DFT results

Compound; Space group; System; Theory; Remark; Result
Mg2Pd5Hg5Te2; Cmcm, No. 63; -; r2SCAN meta-GGA; with spin-orbit coupling; E_hull (compound itself excluded from the hull) 51 meV atom⁻¹
CsRu6Al4As2; P4/mmm, No. 123; -; r2SCAN meta-GGA; -; "density ρ 7.15 g/cm3; E_hull (compound itself excluded from the hull) 110 meV atom⁻¹; energy of cohesion 5.02 eV per atom; total density of states (TDOS) at EF 0.73 per eV per atom"
Ti2Mo2Au6N3; R-3m, No. 166; -; r2SCAN meta-GGA; -; enthalpy of formation -0.64 eV per atom
Sr3Yb2As3; P63/mcm; (10-10) surface; r2SCAN meta-GGA; on the Sr side of (10−10), next to Sr and Yb; r2SCAN energy of NH3 fragments coadsorbed on neighboring sites -3.36 eV
Sc2Ge3Te; Cmcm, No. 63; -; r2SCAN meta-GGA; -; "weighted surface energy of the Wulff shape 0.39 J m-2; surface area fraction of the dominant form on the equilibrium crystal shape 63 %; flatness of the Wulff polyhedron 3.61; crystal elongation from the Wulff construction 1.12; equilibrium morphology sphericity 0.69; formation energy of a 5 nm nanoparticle -0.631 eV per atom"
Zn3GaS4Cl; I-4; -; r2SCAN+rVV10; -; volume per atom 20.7 Å^3/atom
Fe2(TeO3)3; Pnma; -; r2SCAN meta-GGA; -; energy of the lowest non-ferromagnetic order relative to the ferromagnetic state -103 meV per magnetic atom
Ba2HfZrN4; Pmma, No. 51; -; r2SCAN meta-GGA; -; magnetization M 0.00 Bohr magnetons per atom
Sn3SiO4(PO4)2; P2_12_12_1, No. 19; -; r2SCAN meta-GGA; -; "shear modulus μ 48 GPa; Young's modulus 117 GPa"
Cs2Ge2Se5; P-43m, No. 215; -; r2SCAN+rVV10; -; "effective hole mass mh* along the direction of smallest mass 11.57 m₀; mh* along the heaviest direction 11.57 m₀; depth of the highest opposite-spin valence state below the valence band maximum 0.00 eV; splitting between the top two valence bands at the VBM 0.00 eV"
HgCd5Te6; P31m, No. 157; -; r2SCAN+rVV10; -; "shear modulus μ 13 GPa; Young's modulus 36 GPa"
VSbO5; P2/c, No. 13; -; HSE06 hybrid DFT; -; calculated energy gap 2.81 eV
Tl2InCr2NbSe8; C2/m, No. 12; -; r2SCAN meta-GGA; -; volume per atom 27.5 Å^3/atom
Li2ZnSe2; Pmm2, No. 25; -; r2SCAN+rVV10; -; volume per atom 19.6 Å^3/atom
Na6TiO4(O2)2; P2_1/m, No. 11; -; r2SCAN meta-GGA; the magnetic order is undecided; magnetization M 0.13 Bohr magnetons per atom
KCuS; Pnma, No. 62; -; HSE06 hybrid DFT; -; calculated Eg^dir 2.98 eV
(C6H10N2)Br2; P-1, No. 2; -; r2SCAN+rVV10; -; enthalpy of formation -0.25 eV per atom
Ta9S; Amm2, No. 38; -; r2SCAN+D4; -; "shear modulus μ 76 GPa; Young's modulus 202 GPa"
Li2Cu2HgZnSnSiS8; P2, No. 3; (010) facet; r2SCAN meta-GGA; may be polar; surface formation energy 0.84 J m-2
ordered In0.5Ga0.5Bi; I-42d, No. 122; -; r2SCAN+rVV10; -; volume per atom 34.5 Å^3/atom
Ho3Pt; Pnma, No. 62; (021) facet; r2SCAN meta-GGA; -; vacuum work function 3.26 eV
Mg2InGaI6; P2_1/m, No. 11; -; r2SCAN+rVV10; -; enthalpy of formation -0.88 eV per atom
high-temperature lanthanum orthoborate; -; -; r2SCAN+rVV10; -; magnetization M 0.00 Bohr magnetons per atom
Y2MgHfS6; P21/c; (11-2) surface; r2SCAN meta-GGA; -; surface formation energy 0.68 J m-2